| Formula | Symmetry | Method | Result |
|---|---|---|---|
| ordered Hf₅Zn₀.₅Cd₀.₅ | I4/mmm | DFT-HSE06 | mean density of states in a window of roughly ±0.4 eV centred on EF 0.801 states/eV per atom |
| ordered CaMg₀.₅Zn₀.₅Ga₂Al | C222 | DFT-r2SCAN | mean density of states in a window of roughly ±0.4 eV centred on EF 0.219 states/eV per atom; maximum zone-centre vibrational frequency of the computational cell 318.7 1/cm; mixing energy relative to CaMgGa₂Al and CaZnGa₂Al in the I4̄m2 structure 5.968 meV per atom |